Formula & Symmetry & System & Method & Remark & Result \\
\hline
PtS2 & - & sheet & PBE & - & electron affinity (EA) 4.63 eV \\
high quartz (O2Si) & - & - & MACE-MPA-0 (machine-learned potential) & - & total energy with respect to the C2221 structure 11.43 meV atom⁻¹ \\
Ba2TiZrO6 (barium titanium zirconium oxide) & P4/mmm, no. 123 & +2% strain along [100], no Poisson relaxation & r²SCAN & - & average nearest-neighbor distance 2.196 Å; shortest Ti–neighbor distance in the first coordination shell 1.998 Å; maximum distance from Ti to its first-shell neighbors 2.062 Å \\
Sc2AlGaP4 (scandium aluminum gallium phosphide) & P4/mmm, no. 123 & - & PBE+SOC & - & density of states within about 0.2 eV of the Fermi energy 0.272 states/eV per atom \\
Ag2ScAlO4 (silver scandium aluminum oxide) & P-6m2, no. 187 & - & MACE-MPA-0+D3(BJ) (machine-learned potential) & - & bulk modulus B_0 145 GPa \\
CuAgInSn & P3m1 & +3% biaxial strain in the (10-10) plane & MACE-MPA-0 (machine-learned potential) & - & energy difference ΔE with respect to the unstrained lattice 7.917 meV atom⁻¹; average in-plane stress (tensile positive) 1.831 GPa \\
HfZrRe2Si2 & Amm2 & -2.25% uniaxial strain along [100] & PBE & - & maximum distance from Zr to its first-shell neighbors 2.992 Å; mean transverse strain ε_trans 0.619 % \\
Ag-Al compound Ag3Al5 & Amm2, no. 38 & uniaxially strained by +1.5% along [001] & PBEsol & - & average volume per atom 16.3 Å^3/atom \\
LuGa3O6 (lutetium gallium oxide) & R3, no. 146 & - & PBE & without LO-TO splitting & ω_max(Γ) 626 1/cm \\
BaNCTeCl & P21/m & -2.4% biaxial strain in the (100) plane & PET-OMat-S (machine-learned potential) & - & average volume per atom 27.4 Å^3/atom \\
Al5InN6 & P4/mmm & - & PBEsol & - & bulk modulus B_0 235 GPa \\
SeTeZr & P3m1, no. 156 & - & PBE+D3(BJ) & - & ΔE_f -1.12 eV per atom \\
Ag-Cu-Sn compound Ag2CuSn & P3m1, no. 156 & - & PBE & - & density of states within about 0.2 eV of the Fermi energy 0.363 states/eV per atom; average Fermi velocity 9.172 10⁵ m/s \\
simple cubic Si & - & - & LDA & - & density of states within about 0.2 eV of the Fermi energy 0.426 states/eV per atom; average Fermi velocity 13.33 10⁵ m/s \\
BaSrTiO4 & I4mm & - & PBEsol & - & frequency of the lowest Γ-point optical mode (negative values denote imaginary frequencies) 72.81 1/cm; ⟨ε_∞⟩ 5.174; polarization-averaged long-wavelength refractive index 2.275; extraordinary minus ordinary refractive index -0.069 \\
HfTiV4H8 (hafnium titanium vanadium hydride) & I-4, no. 82 & at a pressure of 16 GPa & r²SCAN & - & unit cell dimension a 5.159 Å; unit-cell parameter c 7.581 Å; mass density 7.212 g/cm3; average nearest-neighbor distance 1.775 Å; shortest Hf–neighbor distance in the first coordination shell 1.966 Å; maximum distance from Hf to its first-shell neighbors 1.984 Å \\